Calculated properties

We ran GGA-PBE on Hᵢ (q = 0) in MgHg₂ (I4/mmm, no. 139) (27-atom cell, Hg-rich) and found that its E_form is 0.81 eV.
When V_N (q = 0) in willemite-II silicon nitride (I4̄3d, no. 220) (28-atom cell) is calculated with GGA-PBEsol, the net magnetic moment of the simulation cell (spin only) is 1 Bohr magnetons and the largest local spin magnetic moment μ_spin is 0.044 Bohr magnetons.